Computed values

With r2SCAN+rVV10 with HSE06 band edges + a hydrogenic model with r2SCAN's band mass, we obtain for the potassium interstitial (K_i) in GaSb (optimal growth conditions for doping, K at -1.03 eV on a chemical-potential scale where the pure element is 0) (remark: an unsure finite-size correction; a lower state may be missing; not checked against measurements) a defect formation energy at the valence band maximum (q = 0) of 2.62 eV.
Calculations on amorphous W36Si14N50 with one W atom replaced by P (average over sites) with PBEsol on r2SCAN geometries (remark: not checked against measurements; a learned potential made the glass; some hops don't start from their lowest state; only 2 sites gave a value; sites were chosen for an easy hop of the host's atom) yield a binding energy of the solute–V_W pair at neighbouring sites (positive = bound) of 0.90 eV and a ΔQ relative to W self-diffusion (ΔE_m − E_b, vacancy mechanism, E_b > 0 for attraction) of -1.22 eV.
Calculations on Al(CH3)3Cl* → Al(CH3)2Cl* + CH3* on Al-terminated Ni2Al3(10-11) with r2SCAN+rVV10//rev-vdW-DF2 (remark: the same calculation in rev-vdW-DF2 missed its lab check; no saddle, as the path falls straight to the products) yield a maximum energy along the proposed reaction path, relative to the adsorbed reactant of 0.00 eV.
With RPBE on rescaled r2SCAN geometries, we obtain for the Al-B pair (Al on Ru's site and interstitial B) in Ru in P63/mmc (96-site supercell) (remark: not checked against measurements; the interaction reaches far, so further shells and periodic images may matter) a binding energy of the lowest-energy configuration found (positive = attractive) of 0.120 eV.
With LAK on r2SCAN geometries, we obtain for ZnTe (space group F-43m) doped with 2.8×10²⁰ cm⁻³ As occupying 1.56% of the Te sublattice (periodic doping, neutral charge state, lattice vectors held at pristine r2SCAN+rVV10 values, SOC off) (remark: not checked against measurements) an energy of the L valley above the CBM (undoped) of 0.255 eV and a dopant-induced change in the L-valley offset from the conduction band edge of 0.009 eV.
Calculations on an O atom (neighbours Ga at 1.88 Å (which has 4 O), In at 2.10 Å (6 O), Zn at 2.22 Å (5 O), In at 2.36 Å (5 O); 2.82 Å from the defect) at an O vacancy (charge +2; the missing O was bonded to 1 In, 1 Ga and 2 Zn; nearest metals In at 2.3 Å, Zn at 2.4 Å, Zn at 2.5 Å, Ga at 2.8 Å and Zn at 3.4 Å) in amorphous InGaZnO4 of low density (5.24 g/cm³) with LAK with a full core hole on r2SCAN geometries (remark: such values missed their lab check; a learned potential made the glass) yield a shift in the O K-edge absorption threshold with respect to the same atom without the defect of -0.68 eV and a shift in the center of gravity of the O K-edge absorption relative to the same atom without the defect of -0.30 eV.
With HSE06-D3(BJ)//r2SCAN+rVV10 with a ωB97M-V cluster correction, we obtain for the etch step (*Si)GeCl3 + Cl(g) → *Si• + GeCl4(g) (Cl• breaking the last Ge-Si back bond, from the Ge side; once the site has reacted with 2 Cl2) on Si0.5Ge0.5(100) 2×1 with a single Cl bonded to each dimer atom (initial bond lengths at one Ge site: Ge–Cl 2.17, 2.18, 2.19 Å, Ge–Si 2.53 Å, cell area 1.22 nm²) (remark: r2SCAN+rVV10 missed its lab check on barriers; a lower path may exist; includes the strain of a crowded layer; one random arrangement of the alloy; semilocal DFT tends to lower or remove radicals' barriers) a barrier height measured from the adsorbed state of 0.56 eV, an energy barrier of the back reaction from the adsorbed products of 4.27 eV and an effective barrier including desorption, defined as the largest rise from any state to a later state of 0.56 eV.
Calculations on the nitrogen interstitial (N_i) in zincblende BP (charge state -1, free-carrier scattering neglected, defect concentration 1 × 10²⁰ cm⁻³, T = 300 K, RTA) with r2SCAN + T-matrix and Boltzmann transport (remark: this method missed its lab check on dopants that give free carriers; may not be converged in the phonon mesh; rough, as an atom is too loosely held to be harmonic) yield a 50% accumulation frequency of the lattice thermal conductivity of 4.1 THz and a phonon mean-free-path threshold below which 50% of heat conduction occurs of 720 nm.
Calculations on the N–N interstitial–interstitial complex in cubic RuAl in Pm-3m, cubic (structure type: CsCl, supercell size: 108 sites) with RPBE on rescaled r2SCAN geometries (remark: not checked against measurements) yield a binding energy of the lowest-energy configuration found (positive = attractive) of -0.047 eV.
Calculations on a Ga atom (bonded to 4 O; to 5 O without the defect; 3.34 Å from the defect) at interstitial H (charge +1; as a hydroxyl; nearest metals Ga at 2.4 Å, Zn at 2.4 Å, Ga at 2.6 Å, Ga at 3.1 Å and Ga at 3.3 Å) in Ga-Zn-O in the amorphous phase (Ga:Zn at. ratio 2:1) with HSE06 on r2SCAN geometries (remark: such values missed their lab check; a learned potential made the glass; the sign means little, as η is near 1) yield a ⁷¹Ga NMR quadrupolar coupling parameter C_Q of -6.6 MHz.
With RPBE on r2SCAN geometries, we obtain for a niobium-for-aluminum substitution (NbAl) in cubic ScAl in Pm-3m, cubic (chemical potentials bounded by the elemental phases or spontaneous vacancy formation, competing compounds not considered) (remark: not checked against measurements) a heat of solution of bulk niobium at the Sc-rich limit of -0.63 eV and a heat of solution of bulk niobium at the Al-rich limit of 0.24 eV.
Calculations on Pt on Ti's site in tetragonal SrTiO3 in I4/mcm (charge -1, spin 1/2, about C1 symmetry, nucleus: O with 1 Ti at 1.88 Å, 1 Pt at 2.01 Å and 3 Sr at 2.63 to 2.90 Å, 2.01 Å from the atom with the most spin, mean of 2 alike) with DD-PBE0 on HSE06 geometries (remark: some of the distortion may be the host's own) yield a ¹⁷O hyperfine coupling (A_xx + A_yy + A_zz)/3 of -14.0 MHz, an anisotropic part b of the ¹⁷O hyperfine interaction (A∥ = a_iso + 2b) of -2.16 MHz, a ¹⁷O quadrupole coupling constant of -5.36 MHz and a net unpaired spin inside the atomic Voronoi polyhedron of 0.011 electrons.
With r2SCAN+rVV10 in VASP, we obtain for an isolated Ga atom on a single WSe2 layer (remark: this method missed its lab check on barriers) an activation energy for adatom hopping along the easiest direction of 0.133 eV.
With PBEsol + harmonic transition-state theory on rescaled r2SCAN geometries and vibrations, we obtain for O migration by the interstitial mechanism in Ti2AlN in P63/mmc (in the fastest direction, within the (001) plane, under 1 bar of O2, as if the solution stayed dilute and no compound formed) (remark: not checked against measurements; one saddle of the network is mostly a move of host atoms, with an assumed prefactor; beyond the dilute limit, so only a formal value) a log10 permeability in atoms/(m·s) at 100 °C of 44.5, a log10 permeability in atoms/(m·s) at 400 °C of 32.6 and a log10 permeability in atoms/(m·s) at 800 °C of 27.2.
Calculations on the reaction S-H* + Si2Cl6 → S-Si(SiCl3)Cl2* + HCl (first ligand exchange; SiCl3 = trichlorosilyl) on zinc-blende ZnS(110), with one H2S for each top Zn, a third of them split into SH and H (1.22 nm² cell) with transition-state theory on r2SCAN+rVV10 (remark: this method missed its lab check on barriers; the reference surface relaxed to a lower form) yield a log10 of the surface reaction rate constant in s⁻¹, starting from the adsorbed state, at 300 °C of 5.5 and a log10 of the surface reaction rate constant in s⁻¹, starting from the adsorbed state, at 400 °C of 6.4.
With HSE06, we obtain for a hafnium-for-yttrium substitution (HfY) in cubic Y2O3 in Ia-3, cubic (charge 0, spin 1/2, on the Y site with 6 O at a mean 2.28 Å, about C1 symmetry, nucleus: Hf with 6 O at 2.06 to 2.14 Å, part of the defect, 3.5 Å from the atom with the most spin) a net unpaired spin inside the atomic Voronoi polyhedron of 0.005 electrons and a N_d↑ − N_d↓ in the atom's PAW sphere of 0.004 electrons.
Calculations on an ordered monolayer of the thiol C4H10S (R-SH → RS* + ½ H2, R = butyl) on clean Pd(111) (surface density 5.09 molecules per nm², 1 in each cell) with BEEF-vdW on rev-vdW-DF2 geometries (remark: this kind of calculation missed its lab check; r2SCAN+rVV10's magnetism here may be an artefact; such changes were mostly too negative) yield a work function shift ΔΦ on coating of -1.56 eV.
Calculations on the gas-phase reaction Si(CH3)3(NHSi(CH3)3) + Si(NH2)(OSiH3)3 → Si(CH3)3(NH2) + Si(CH3)3(NHSi(OSiH3)3) (second reactant: a molecular model of an amino group on oxide; surface modeled: silicon oxynitride) with PW6B95-D3(BJ)//ωB97X-D3(BJ) (remark: not checked against measurements) yield a ΔH_r(T = 298 K) of -6.6 kJ/mol.
With HISS, we obtain for H interstitial in amorphous In-Ga-Sn-O (In:Ga:Sn = 1:1:1) (remark: a learned potential made the glass; leaves out levels buried in the valence band) a σ of the occupied KS level of H over sites, charge -1 of 0.28 eV.
Calculations on the etch step (*Si)3SiCl + HF(g) → (*Si)2SiClF + *SiH (HF breaking the Si-Si back bond) on Si(111), with one H on each top Si atom (1.15 nm² cell) with r2SCAN+rVV10 (remark: other bonds change too) yield a change in the slab's outward dipole per simulation cell from the unreacted surface to the products before desorption of -0.08 e Å.
Calculations on outward diffusion of F at the Mo/Si-terminated tetragonal MoSi2(110) surface (the most weakly bound atom of an adsorbed layer of 5.6 F atoms/nm² (3 per cell), with the others left on the surface, from its most stable site 2.15 to 4.3 Å deep to that on the surface) with r2SCAN+rVV10 on rescaled rev-vdW-DF2 geometries (remark: not checked against measurements; run without spin, though it may be magnetic; metastable, as a structure with a displaced host atom lies over 1 eV lower; a lower route may have been missed; the saddle leads to a state with a displaced host atom; not the effective barrier, as the route passes a lower minimum that would trap the atom) yield an E_TS − E_IS without zero-point energy of 0.20 eV.
With optB88-vdW//rev-vdW-DF2, we obtain for the elementary step Hf(NH)Br4* → Hf(NH)Br3* + Br* at the Hf/N-terminated (100) surface of HfN (remark: this method puts whole depositions too far uphill) a surface reaction energy ΔE, each adsorbate in its own cell of -0.67 eV.
Calculations on an In atom (bonded to 5 O at 2.02 to 2.26 Å) in amorphous In-Ga-Zn-O (In:Ga:Zn = 5:1:3) (defect-free, melt-quenched sample 5) with LAK on r2SCAN geometries (remark: such values missed their lab check, which had only other elements; a learned potential made the glass) yield a ¹¹⁵In nuclear quadrupole coupling constant (C_Q) of -155 MHz.
With PBEsol on r2SCAN geometries, we obtain for nitrogen interstitial at the I_2 intrinsic stacking fault on the (0001) plane in hexagonal Os in P6_3/mmc, hexagonal (remark: not checked against measurements) a segregation energy at the lowest-energy site in the fault (negative = bound) of -1.512 eV.
Calculations on the beryllium-beryllium pair (BeAl–BeAl) in AlN (most stable geometry for each charge state) with DD-r2SCAN (remark: not checked against measurements) yield a relaxation volume in charge state -1 with the Fermi level at the valence band maximum of -5.6 Å^3, a charge-state -1 relaxation volume, Fermi level pinned to the conduction band edge of -12.6 Å^3, a dΔE_f/dε for (001) in-plane biaxial strain (positive in tension), q = -1, ε_F = 0 at the VBM of 60 meV/%, a strain derivative of the defect formation energy for uniaxial stress along [100] (tensile strain positive), charge state -1, E_F at the VBM, minimum over defect orientations of 21 meV/% and a maximum strain derivative of the defect formation energy over orientations, uniaxial tension along [100], charge state -1, Fermi level at the VBM of 22 meV/%.
With r2SCAN on HSE06 geometries, we obtain for the germanium-germanium pair (GeLa–GeLa) in hexagonal La2O3 (charge +1, spin 1/2, about C1 symmetry, nucleus: La with 7 O at 2.34 to 2.76 Å, 3.44 Å from the atom with the most spin, mean of 2 alike) (remark: this charge is never the stable one) a net unpaired spin inside the atomic Voronoi polyhedron of 0.003 electrons.
With r2SCAN, we obtain for an O atom (bonded to 1 In and 2 Ga; to 1 In and 3 Ga without the defect; 3.58 Å from the defect) at interstitial H (charge +1; as a hydroxyl; nearest metals Ga at 2.3 Å, Ga at 2.5 Å, In at 2.7 Å, In at 2.8 Å and Ga at 3.3 Å) in In-Ga-O in the amorphous phase (In:Ga at. ratio 1:1) (remark: not checked against measurements; a learned potential made the glass; includes a lasting rearrangement of the glass; without the cell's charged background, about 0.2 eV higher per unit of positive charge; with the core hole its sign may differ) an initial-state O 1s core-level binding energy shift relative to the O average in the defect-free film of -0.31 eV and an initial-state O 1s core-level shift (CLS) from the same atom's binding energy in the pristine structure of -0.07 eV.
With r2SCAN ΔSCF on r2SCAN+rVV10 geometries, we obtain for a Cl atom (bonded to W, and to Rh of the surface; one of 2 alike) of intact adsorbed WCl6 on clean Rh(111) (adsorbate coverage of 1.01 per nm²) (remark: not checked against measurements; at best metastable, as a reacted form is lower) a ΔBE(Cl 2p3/2) vs. Cl bonded to W in WCl6(g) (adsorbate-free surface work function Φ added) of -2.06 eV, a Cl 2p3/2 BE shift, initial-state part (adsorbate-free surface WF added, reference: Cl bonded to W in gas-phase WCl6) of 0.22 eV and a Cl 2p3/2 BE shift due to final-state effects, referenced to Cl bound to W in WCl6 vapor (WF of the adsorbate-free surface added to the BE) of -2.28 eV.
With TASK on r2SCAN geometries, we obtain for AlP (space group F-43m) doped with 7.6×10²⁰ cm⁻³ Se occupying 3.12% of the P sublattice (periodic neutral impurities, r2SCAN lattice of the undoped host, spin-orbit coupling neglected) (remark: not checked against measurements) a free electrons per dopant of 1.
With DD-RSH-CAM, we obtain for a rhenium-for-aluminum substitution (ReAl) in monoclinic GaAl7N8 in Cm, monoclinic (alloy with ordered site occupancy, 4b crystallographic site with 4 adjacent nitrogen atoms, 1.89 Å away on average) a 0–0 transition energy for electron capture starting from charge state +2 of 3.16 eV, a lattice relaxation energy for electron capture by the +2 charge state of 0.72 eV, an average phonon energy for electron capture in charge state +2 of 88 meV, a lower limit on the Huang–Rhys factor for electron capture by a center of charge +2 of 8.2, a classical barrier for nonradiative electron capture in the +2 charge state of 2.07 eV and a free-to-bound emission peak (radiative electron capture, initial q = +2) of 2.44 eV.
Calculations on a fluorine-for-tellurium substitution (FTe) in CdTe (charge +1, C2v symmetry, local vibrational mode: the highest of 2, an asymmetric Cd-F-Cd stretch) with HSE06 at r2SCAN's lattice yield a harmonic frequency calculated in the 64-atom host supercell with one k-point of 323 cm-1.
With r2SCAN, we obtain for the 13 non-hydroxyl O atoms (those within 4 Å of the defect) at interstitial H (charge +1; as a hydroxyl; nearest metals Ga at 2.5 Å, In at 2.6 Å, Ga at 2.6 Å, In at 2.7 Å and In at 2.9 Å) in In-Ga-O in the amorphous phase (In:Ga at. ratio 1:2) (remark: not checked against measurements; a learned potential made the glass; without the cell's charged background, about 0.2 eV higher per unit of positive charge) a mean O 1s binding energy shift in the initial-state approximation, relative to the same atoms without the defect of 0.09 eV.